DFT results

Task: estimate the rev-vdW-DF2 result for SiH3CH3 adsorbed on Si-terminated PtSi(011) (axes b < a < c) precovered with 7.6 F per nm² (1.58 nm² cell) (remark: the surface itself rearranges; the layer rearranges into a lower form than its reference; it may split as it lands; the layer has a lower arrangement that the search missed; may include a further rebuilding of the surface).
Answer: d_min(H–Pt), adsorbate H to surface Pt 1.92 Å, internal C-H bond length of the adsorbate 1.10 Å, internal C-Si bond length of the adsorbate 1.86 Å and max. Si-H bond length (adsorbate) 1.59 Å